DFT results

With r²SCAN, we obtain for interstitial Ru in GeSi3 in P-4m2 (an ordered alloy) a distance from the Ru atom to its nearest neighbour, Si (charge 0) of 2.44 Å.